HSE06 on r2SCAN+rVV10 geometries predicts that lanthanum-doped HfO$_2$, antipolar orthorhombic phase (Pbca), 6.25% of cation sites doped, 1.56% of oxygen sites vacant as compensation (lattice-matched to the polar phase's (001) plane under +1% biaxial strain, own minimum-energy orientation, cation disorder from a single Hf$_{30}$La$_2$O$_{63}$ SQS) (remark: not checked against measurements) has a calculated band gap (counting any defect levels) of 5.23 eV.

DD-PBE0 on r2SCAN+rVV10 geometries gives rutile-phase TiO$_2$ in which, per 16 formula units, Sb occupies 4 of the Ti sites and 1 Ti site is left empty (lowest-energy arrangement identified, zero stress, space group C2/m) (remark: not checked against measurements; the rutile cell can't hold a distortion that may lower it) a calculated band gap of 3.47 eV.

HSE06 on r2SCAN+rVV10 geometries predicts that tetragonal (P42/nmc) Hf0.5Zr0.5O2 with N on 3.12% of the anion sites and compensating vacancies on 1.56% of the O sites (clamped to the polar phase's (111) plane at +2% biaxial strain, in its own lowest orientation, one quasi-random Hf16Zr16O61N2 cell) (remark: not checked against measurements; the tetragonal cell is distorted, and is tetragonal only on average) has a calculated band gap (counting any defect levels) of 5.20 eV.

DFT-LDA predicts that Ba,W-codoped polar orthorhombic ZrO$_2$ (Pca2₁) with 3.12% Ba and 3.12% W on the cation sites (fully relaxed Zr$_{30}$BaWO$_{64}$ supercell, one special quasi-random structure) (remark: not checked against measurements) has a calculated band gap (counting any defect levels) of 2.27 eV.

HSE06 on r2SCAN+rVV10 geometries gives polar orthorhombic (Pca21) HfO2 with Si on 6.25% of the cation sites and Sn on 6.25% of the cation sites (stress-free, one quasi-random Hf28Si2Sn2O64 cell, uniform polarization reversal through the tetragonal structure) (remark: the polar phase is strongly distorted; the tetragonal structure is distorted) a calculated band gap (at the transition state) of 5.56 eV.

rev-vdW-DF2 predicts that an antiparallel bilayer of GaSe-type AlS in AbbA BaaB stacking (sites lettered from the bottom, anions in capitals) (remark: not checked against measurements) has a calculated band gap of 1.79 eV.

HSE06 on r2SCAN+rVV10 geometries predicts that Sc-doped tetragonal (P42/nmc) ZrO$_2$ with Sc on 12.5% of cation sites and compensating vacancies on 3.12% of O sites (lattice-matched to the polar phase's (001) plane under 0% biaxial strain, own minimum-energy orientation, cation disorder from a single Zr$_{28}$Sc$_4$O$_{62}$ SQS) (remark: not checked against measurements) has a calculated band gap (counting any defect levels) of 5.66 eV.

DFT (r2SCAN) gives polar orthorhombic (Pca21) HfO2 with Ce on 12.5% of the cation sites (clamped to the polar phase's (001) plane at +2% biaxial strain, in its own lowest orientation, one quasi-random Hf28Ce4O64 cell) (remark: not checked against measurements) a calculated band gap (counting any defect levels) of 2.20 eV.